formula, symmetry, theory, volume [Å³/atom]
weberite-type Sm₃TaO₇, "C222₁, orthorhombic", r2SCAN, 14.1